HSE06 ΔSCF on r²SCAN+rVV10 geometries gives an F atom (in C2HF3O2; bonded to C; one of 3 alike) of reacted CF3COOH (inserted into a surface Si-Si bond) on Si(100)-(2×1) with the dangling bond of every dimer atom saturated by one Cl (coverage 0.85 per nm²) (remark: other products may be lower) a F 1s core-electron binding energy (CEBE) from the adsorbate-free substrate's vacuum level on a scale anchored to one measured line of 693.16 eV.
r²SCAN-D4//ωB97X-D3(BJ) predicts that the gas-phase dissociation InH(OEt) → InH + OEt (remark: not checked against measurements; a structure keeps a stray imaginary mode) has a dissociation energy at 0 K of 1.87 eV.
transition-state theory on HSE06-D3(BJ)//r²SCAN+rVV10 predicts that H2 adsorbed on methylated amorphous SiO2 (a model of SiOCH), with 2.8 Si-CH3 and 1.4 OH per nm², carrying the product of O-H* + MoOCl4 → O-MoOCl3* + HCl (1.45 nm² cell) (remark: not checked against measurements; one patch of a glass that a learned potential made; the reference surface relaxed to a lower form; the slab may have a lower form) has an Arrhenius activation energy for molecular desorption (250 °C) of 0.01 eV, a log10 of the rate coefficient for molecular desorption in s⁻¹ at 150 °C of 12.3, a log10 of the rate coefficient for molecular desorption in s⁻¹ at 250 °C of 12.3, a log10 of the rate coefficient for molecular desorption in s⁻¹ at 350 °C of 12.3 and a log10 of the rate coefficient for molecular desorption in s⁻¹ at 450 °C of 12.3.
ωB97M-V/C-PCM//B3LYP-D4 with no outer waters predicts that the aqueous equilibrium [Ce(H2O)9]⁴⁺ + H2PO4⁻ ⇌ [Ce(H2PO4)(H2O)8]³⁺ + H2O (ligand, in any protonation state: phosphate) (remark: the same calculation in ωB97M-V/SMD missed its lab check) has a log10 of the association constant at 25 °C of 22.8.
HSE06-D3//r²SCAN+rVV10 gives pyridine adsorbed on bare InP(110) (coverage 0.68 per nm², intact) (remark: the same calculation in r2SCAN+rVV10 missed its lab check) an E_slab+ads − E_slab − E_ads,free of -1.36 eV.
HSE06 on r²SCAN geometries predicts that an In atom (neighbours O at 2.00, 2.07, 2.09 and 2.16 Å; nearest metal Zn at 3.13 Å; 2.24 Å from the defect) at an O vacancy (charge +2; the missing O was bonded to 2 In and 1 Zn; nearest metals Zn at 2.1 Å, In at 2.2 Å, In at 2.4 Å, Ga at 3.1 Å and Ga at 3.4 Å) in amorphous InGaZnO4 (a-InGaZnO4) (remark: such values missed their lab check, which had only other elements; a learned potential made the glass) has a quadrupole coupling constant C_Q of ¹¹⁵In of -351 MHz and an asymmetry parameter η of the electric field gradient tensor of 0.44.
B2GP-PLYP-D3(BJ)//ωB97X-D3(BJ) predicts that electron-impact cracking of IF5 gas to IF4⁺ + F + 2e⁻ (remark: not checked against measurements) has a thermochemical threshold at 0 K of 13.41 eV.
CCSD(T)//ωB97X-D3(BJ) gives AlF3(CO) → AlF2(CO) + F (gas phase) (remark: not checked against measurements) a dissociation energy at 0 K of 7.04 eV.